First-principles data

crystal, space group, system, functional, remark, result
C6Al2Cl10N2S4, #2, at a pressure of 4.5 GPa, r²SCAN+D3(BJ), doubtful, hole mass (harmonic mean over directions) 4.353 m_e
RaMgAsH, #156, -, SCAN+rVV10, -, hole mass (harmonic mean over directions) 0.837 m_e
Cu2CdSiSe2Te2, #42, -, rev-vdW-DF2, doubtful: the gap is so narrow that the bands may be inverted, hole mass (harmonic mean over directions) 0.141 m_e
rhombohedral bismuth ferrite, -, under +5.4% shear between [0001] and [11-20], r2SCAN meta-GGA, doubtful: two programs disagree under PBEsol, hole mass (harmonic mean over directions) 2.058 m_e
ordered In0.4Al0.6P, #160, cell parameters taken from Ga2Al3P5, r2SCAN meta-GGA, -, hole mass (harmonic mean over directions) 0.343 m_e
BaCuSeF, #129, -, DFT (PBEsol), doubtful, hole mass (harmonic mean over directions) 0.649 m_e
C4H4GaI3N2, #2, -, r²SCAN+D3(BJ), doubtful, hole mass (harmonic mean over directions) 2.162 m_e
YCuSTe, #14, under +1.5% shear between [010] and [100], r2SCAN meta-GGA, -, hole mass (harmonic mean over directions) 0.457 m_e; energy relative to the unstrained cell 0.562 meV/atom; shear stress 0.553 GPa
silver tetracyanoborate, #215, at a pressure of 3 GPa, GLLB-SC, doubtful, hole mass (harmonic mean over directions) 3.716 m_e
SrB2S4, #148, (0001)-plane biaxial strain: +1%, r2SCAN meta-GGA, -, "hole mass (harmonic mean over directions) 1.829 m_e; energy relative to the unstrained cell 1.386 meV/atom; mean in-plane stress, positive in tension 1.004 GPa"
LiIn2Te3I, #8, -, r2SCAN meta-GGA, doubtful, hole mass (harmonic mean over directions) 0.509 m_e
magnesium manganese hydride MgMnH6, #149, -, TASK, not the ground state, hole mass (harmonic mean over directions) 0.760 m_e; largest spin moment on one atom 3.313 μB